DFT results

(101) surface of α-cristobalite SiO₂ with a single-silanol density of 4.9 nm⁻², C atom (in C2H2; bonded to H and C, and to O of the surface) of reacted C2H2 (turned into C2H3O (with OH from the slab, on Si)), coverage 0.61 per nm²
functional: r²SCAN ΔSCF on r²SCAN+rVV10 geometries
remark: its lab check passed, but had no case like this; other products may be lower
core-level C 1s binding energy (from the vacuum level of the adsorbate-free surface, calibrated to one measured line): 292.18 eV

0.25 ML O(hcp)/Ru(0001)-(2×2), C atom (bonded to 2 H, O and C) of intact adsorbed EtOH, coverage 0.99 per nm²
functional: RPBE ΔSCF on r²SCAN+rVV10 geometries
core-level C 1s binding energy (from the Fermi level, calibrated to one measured line): 286.40 eV